Calculated properties

We ran transition-state theory on optB88-vdW//r2SCAN+rVV10 (no better than guessing on published processes) on the initial uptake of tricarbonyl(trimethylenemethane)ruthenium with no inhibitor on bare Ru(0001) versus dried amorphous SiO2, with strained, exposed Si and 1.4 free OH per nm² (precursor at 10 Pa) (remark: r2SCAN+rVV10 missed its lab check on sticking probabilities; first steps on ideal surfaces, not a film's selectivity; one patch of a glass that a learned potential made; the limits are for a further step that takes 1 s or no time; the slab has a lower form; this approach missed its lab check on selectivity; uptake on Ru(0001) may be too high; uptake on dried SiO2 is rough) and found that its lower limit of log10 of the uptake rate on Ru(0001) over that on dried SiO2 (150 °C) is 5.1, its lower limit of log10 of the uptake rate on Ru(0001) over that on dried SiO2 (250 °C) is 5.1, its lower limit of log10 of the uptake rate on Ru(0001) over that on dried SiO2 (350 °C) is 5.0, its upper limit of log10 of the uptake rate on Ru(0001) over that on dried SiO2 (150 °C) is 6.6, its upper limit of log10 of the uptake rate on Ru(0001) over that on dried SiO2 (250 °C) is 8.7 and its upper limit of log10 of the uptake rate on Ru(0001) over that on dried SiO2 (350 °C) is 10.1.